First-principles data

Zr3Pd4Bi3As (space group I222)
functional: PBEsol
remark: doubtful
mean electronic relative permittivity: 22.06
long-wavelength refractive index (mean over directions): 4.696

BeHgZnTe3 (space group Imm2)
functional: PBEsol
remark: doubtful
mean electronic relative permittivity: 10.32
mean lattice thermal conductivity at 300 K: 2.895 W/(m K)
mean lattice thermal conductivity at 300 K with a single isotope of each element: 2.949 W/(m K)
long-wavelength refractive index (mean over directions): 3.213

Cu2CdSiS2TeSe (space group P1)
functional: PBEsol
remark: doubtful
mean electronic relative permittivity: 9.921
long-wavelength refractive index (mean over directions): 3.150

Sr2Bi2S5 (space group C2/m)
functional: r2SCAN+D3(BJ)-ATM
mean electronic relative permittivity: 8.267
long-wavelength refractive index (mean over directions): 2.875

RbK3AuICl2 (space group Pm)
functional: r2SCAN
mean electronic relative permittivity: 2.753
long-wavelength refractive index (mean over directions): 1.659

SrLuAgSe3 (space group C2/m)
functional: PBEsol
remark: doubtful
mean electronic relative permittivity: 8.286
long-wavelength refractive index (mean over directions): 2.878

BeS (space group F-43m), lattice parameters set to BeSe values
functional: PBEsol
mean electronic relative permittivity: 5.165
long-wavelength refractive index (mean over directions): 2.273
birefringence (extraordinary less ordinary index): 0.000

Hf4N4SO (space group Cmmm)
functional: r2SCAN
mean electronic relative permittivity: 5.412
long-wavelength refractive index (mean over directions): 2.326

SrCaSn2S4 (space group P2/m)
functional: r2SCAN
mean electronic relative permittivity: 7.436
long-wavelength refractive index (mean over directions): 2.727

MgAl2Se4 (space group I-42m)
functional: HLE16
mean electronic relative permittivity: 4.339
long-wavelength refractive index (mean over directions): 2.083
birefringence (extraordinary less ordinary index): -0.094

LiScC (space group F-43m)
functional: PBEsol
remark: doubtful
mean electronic relative permittivity: 11.57
long-wavelength refractive index (mean over directions): 3.401

NaLa2NbO6 (space group R3)
functional: EV93
mean electronic relative permittivity: 4.461
long-wavelength refractive index (mean over directions): 2.112
birefringence (extraordinary less ordinary index): -0.071